First-principles data

tetragonal Ir5Mg2B2Sb (space group P4/mbm) by a learned potential, on slabs that it relaxed and DFT didn't => mean surface energy γ of the equilibrium morphology (slabs relaxed by ML force field, not by DFT) 1.86 J m-2, relative area of the predominant {hkl} family on the equilibrium crystal shape (ECS), from MLIP-optimized slabs without DFT reoptimization 35 %, equilibrium morphology flatness from MLFF-optimised slabs without DFT re-optimisation 1, equilibrium crystal shape (ECS) elongation from MLFF-relaxed slabs without DFT relaxation 1.06, sphericity of the equilibrium crystal shape from slabs relaxed with a machine-learning potential rather than DFT 0.95
trigonal TaCuF6 (space group P312) by a learned potential, on slabs that it relaxed and DFT didn't => mean surface energy γ of the equilibrium morphology (slabs relaxed by ML force field, not by DFT) 0.15 J m-2, relative area of the predominant {hkl} family on the equilibrium crystal shape (ECS), from MLIP-optimized slabs without DFT reoptimization 60 %, equilibrium morphology flatness from MLFF-optimised slabs without DFT re-optimisation 1.04, equilibrium crystal shape (ECS) elongation from MLFF-relaxed slabs without DFT relaxation 1, sphericity of the equilibrium crystal shape from slabs relaxed with a machine-learning potential rather than DFT 0.91
tetragonal NbMgF6 (space group P4/m) by a learned potential, on slabs that it relaxed and DFT didn't => mean surface energy γ of the equilibrium morphology (slabs relaxed by ML force field, not by DFT) 0.25 J m-2, relative area of the predominant {hkl} family on the equilibrium crystal shape (ECS), from MLIP-optimized slabs without DFT reoptimization 66 %, equilibrium morphology flatness from MLFF-optimised slabs without DFT re-optimisation 1, equilibrium crystal shape (ECS) elongation from MLFF-relaxed slabs without DFT relaxation 1.35, sphericity of the equilibrium crystal shape from slabs relaxed with a machine-learning potential rather than DFT 0.88
trigonal PtAg2O2 (space group P-3m1), face: (0 0 1) by a learned potential, on slabs that it relaxed and DFT didn't => mean surface energy γ of the equilibrium morphology (slabs relaxed by ML force field, not by DFT) 0.43 J m-2, relative area of the predominant {hkl} family on the equilibrium crystal shape (ECS), from MLIP-optimized slabs without DFT reoptimization 69 %, equilibrium morphology flatness from MLFF-optimised slabs without DFT re-optimisation 1, equilibrium crystal shape (ECS) elongation from MLFF-relaxed slabs without DFT relaxation 1.41, sphericity of the equilibrium crystal shape from slabs relaxed with a machine-learning potential rather than DFT 0.88, proportion of the equilibrium habit covered by {001} faces, based on MLP-relaxed slabs without DFT re-relaxation 15 %
Ba2Pt2BeI2 (space group I4/mmm) by a learned potential, on slabs that it relaxed and DFT didn't => mean surface energy γ of the equilibrium morphology (slabs relaxed by ML force field, not by DFT) 0.29 J m-2, relative area of the predominant {hkl} family on the equilibrium crystal shape (ECS), from MLIP-optimized slabs without DFT reoptimization 71 %, equilibrium morphology flatness from MLFF-optimised slabs without DFT re-optimisation 4.79, equilibrium crystal shape (ECS) elongation from MLFF-relaxed slabs without DFT relaxation 1, sphericity of the equilibrium crystal shape from slabs relaxed with a machine-learning potential rather than DFT 0.63
Ag2CoO2 (space group P-3m1), face: (0 0 1) by a learned potential, on slabs that it relaxed and DFT didn't => mean surface energy γ of the equilibrium morphology (slabs relaxed by ML force field, not by DFT) 1.40 J m-2, relative area of the predominant {hkl} family on the equilibrium crystal shape (ECS), from MLIP-optimized slabs without DFT reoptimization 44 %, equilibrium morphology flatness from MLFF-optimised slabs without DFT re-optimisation 1, equilibrium crystal shape (ECS) elongation from MLFF-relaxed slabs without DFT relaxation 1.03, sphericity of the equilibrium crystal shape from slabs relaxed with a machine-learning potential rather than DFT 0.91, proportion of the equilibrium habit covered by {001} faces, based on MLP-relaxed slabs without DFT re-relaxation 19 %
monoclinic BaSeO3 (space group P2_1/m) by a learned potential, on slabs that it relaxed and DFT didn't => mean surface energy γ of the equilibrium morphology (slabs relaxed by ML force field, not by DFT) 0.43 J m-2, relative area of the predominant {hkl} family on the equilibrium crystal shape (ECS), from MLIP-optimized slabs without DFT reoptimization 45 %, equilibrium morphology flatness from MLFF-optimised slabs without DFT re-optimisation 1.35, equilibrium crystal shape (ECS) elongation from MLFF-relaxed slabs without DFT relaxation 1.06, sphericity of the equilibrium crystal shape from slabs relaxed with a machine-learning potential rather than DFT 0.85
rhombohedral La2SF4 (space group R-3m) by a learned potential, on slabs that it relaxed and DFT didn't => mean surface energy γ of the equilibrium morphology (slabs relaxed by ML force field, not by DFT) 0.82 J m-2, relative area of the predominant {hkl} family on the equilibrium crystal shape (ECS), from MLIP-optimized slabs without DFT reoptimization 45 %, equilibrium morphology flatness from MLFF-optimised slabs without DFT re-optimisation 1, equilibrium crystal shape (ECS) elongation from MLFF-relaxed slabs without DFT relaxation 1.07, sphericity of the equilibrium crystal shape from slabs relaxed with a machine-learning potential rather than DFT 0.93
tetragonal LuSF (space group P4/nmm) by a learned potential, on slabs that it relaxed and DFT didn't => mean surface energy γ of the equilibrium morphology (slabs relaxed by ML force field, not by DFT) 0.82 J m-2, relative area of the predominant {hkl} family on the equilibrium crystal shape (ECS), from MLIP-optimized slabs without DFT reoptimization 60 %, equilibrium morphology flatness from MLFF-optimised slabs without DFT re-optimisation 1.3, equilibrium crystal shape (ECS) elongation from MLFF-relaxed slabs without DFT relaxation 1, sphericity of the equilibrium crystal shape from slabs relaxed with a machine-learning potential rather than DFT 0.90
trigonal Pb2EuSb2 (space group P-3m1), face: (0 0 1) by a learned potential, on slabs that it relaxed and DFT didn't => mean surface energy γ of the equilibrium morphology (slabs relaxed by ML force field, not by DFT) 0.34 J m-2, relative area of the predominant {hkl} family on the equilibrium crystal shape (ECS), from MLIP-optimized slabs without DFT reoptimization 53 %, equilibrium morphology flatness from MLFF-optimised slabs without DFT re-optimisation 2.79, equilibrium crystal shape (ECS) elongation from MLFF-relaxed slabs without DFT relaxation 1, sphericity of the equilibrium crystal shape from slabs relaxed with a machine-learning potential rather than DFT 0.75, proportion of the equilibrium habit covered by {001} faces, based on MLP-relaxed slabs without DFT re-relaxation 53 %
orthorhombic CuK2F4 (space group Cmce) by a learned potential, on slabs that it relaxed and DFT didn't => mean surface energy γ of the equilibrium morphology (slabs relaxed by ML force field, not by DFT) 0.32 J m-2, relative area of the predominant {hkl} family on the equilibrium crystal shape (ECS), from MLIP-optimized slabs without DFT reoptimization 39 %, equilibrium morphology flatness from MLFF-optimised slabs without DFT re-optimisation 1.25, equilibrium crystal shape (ECS) elongation from MLFF-relaxed slabs without DFT relaxation 1, sphericity of the equilibrium crystal shape from slabs relaxed with a machine-learning potential rather than DFT 0.84
hexagonal AlGaLa (space group P-6m2) by a learned potential, on slabs that it relaxed and DFT didn't => mean surface energy γ of the equilibrium morphology (slabs relaxed by ML force field, not by DFT) 1.23 J m-2, relative area of the predominant {hkl} family on the equilibrium crystal shape (ECS), from MLIP-optimized slabs without DFT reoptimization 85 %, equilibrium morphology flatness from MLFF-optimised slabs without DFT re-optimisation 1.11, equilibrium crystal shape (ECS) elongation from MLFF-relaxed slabs without DFT relaxation 1, sphericity of the equilibrium crystal shape from slabs relaxed with a machine-learning potential rather than DFT 0.92
tetragonal ErPO4 (space group I4_1/amd) by a learned potential, on slabs that it relaxed and DFT didn't => mean surface energy γ of the equilibrium morphology (slabs relaxed by ML force field, not by DFT) 1.09 J m-2, relative area of the predominant {hkl} family on the equilibrium crystal shape (ECS), from MLIP-optimized slabs without DFT reoptimization 58 %, equilibrium morphology flatness from MLFF-optimised slabs without DFT re-optimisation 1, equilibrium crystal shape (ECS) elongation from MLFF-relaxed slabs without DFT relaxation 1.69, sphericity of the equilibrium crystal shape from slabs relaxed with a machine-learning potential rather than DFT 0.86
trigonal Y3LiBr2 (space group P-3m1), face: (0 0 1) by a learned potential, on slabs that it relaxed and DFT didn't => mean surface energy γ of the equilibrium morphology (slabs relaxed by ML force field, not by DFT) 0.66 J m-2, relative area of the predominant {hkl} family on the equilibrium crystal shape (ECS), from MLIP-optimized slabs without DFT reoptimization 32 %, equilibrium morphology flatness from MLFF-optimised slabs without DFT re-optimisation 1.52, equilibrium crystal shape (ECS) elongation from MLFF-relaxed slabs without DFT relaxation 1, sphericity of the equilibrium crystal shape from slabs relaxed with a machine-learning potential rather than DFT 0.91, proportion of the equilibrium habit covered by {001} faces, based on MLP-relaxed slabs without DFT re-relaxation 32 %
orthorhombic ZrBaF6 (space group Cmme) by a learned potential, on slabs that it relaxed and DFT didn't => mean surface energy γ of the equilibrium morphology (slabs relaxed by ML force field, not by DFT) 0.48 J m-2, relative area of the predominant {hkl} family on the equilibrium crystal shape (ECS), from MLIP-optimized slabs without DFT reoptimization 34 %, equilibrium morphology flatness from MLFF-optimised slabs without DFT re-optimisation 1.52, equilibrium crystal shape (ECS) elongation from MLFF-relaxed slabs without DFT relaxation 1.14, sphericity of the equilibrium crystal shape from slabs relaxed with a machine-learning potential rather than DFT 0.88
trigonal Al2TbSi2 (space group P-3m1) by a learned potential, on slabs that it relaxed and DFT didn't => mean surface energy γ of the equilibrium morphology (slabs relaxed by ML force field, not by DFT) 1.10 J m-2, relative area of the predominant {hkl} family on the equilibrium crystal shape (ECS), from MLIP-optimized slabs without DFT reoptimization 33 %, equilibrium morphology flatness from MLFF-optimised slabs without DFT re-optimisation 1.15, equilibrium crystal shape (ECS) elongation from MLFF-relaxed slabs without DFT relaxation 1, sphericity of the equilibrium crystal shape from slabs relaxed with a machine-learning potential rather than DFT 0.93
orthorhombic Tm2BaO4 (space group Pnma) by a learned potential, on slabs that it relaxed and DFT didn't => mean surface energy γ of the equilibrium morphology (slabs relaxed by ML force field, not by DFT) 1.24 J m-2, relative area of the predominant {hkl} family on the equilibrium crystal shape (ECS), from MLIP-optimized slabs without DFT reoptimization 31 %, equilibrium morphology flatness from MLFF-optimised slabs without DFT re-optimisation 1.07, equilibrium crystal shape (ECS) elongation from MLFF-relaxed slabs without DFT relaxation 1.04, sphericity of the equilibrium crystal shape from slabs relaxed with a machine-learning potential rather than DFT 0.94
hexagonal Ni2Pr2I (space group P6_3/mmc) by a learned potential, on slabs that it relaxed and DFT didn't => mean surface energy γ of the equilibrium morphology (slabs relaxed by ML force field, not by DFT) 0.84 J m-2, relative area of the predominant {hkl} family on the equilibrium crystal shape (ECS), from MLIP-optimized slabs without DFT reoptimization 45 %, equilibrium morphology flatness from MLFF-optimised slabs without DFT re-optimisation 1.94, equilibrium crystal shape (ECS) elongation from MLFF-relaxed slabs without DFT relaxation 1, sphericity of the equilibrium crystal shape from slabs relaxed with a machine-learning potential rather than DFT 0.87
tetragonal PdLa2BaO5 (space group P4/mbm) by a learned potential, on slabs that it relaxed and DFT didn't => mean surface energy γ of the equilibrium morphology (slabs relaxed by ML force field, not by DFT) 1.46 J m-2, relative area of the predominant {hkl} family on the equilibrium crystal shape (ECS), from MLIP-optimized slabs without DFT reoptimization 52 %, equilibrium morphology flatness from MLFF-optimised slabs without DFT re-optimisation 1.13, equilibrium crystal shape (ECS) elongation from MLFF-relaxed slabs without DFT relaxation 1, sphericity of the equilibrium crystal shape from slabs relaxed with a machine-learning potential rather than DFT 0.95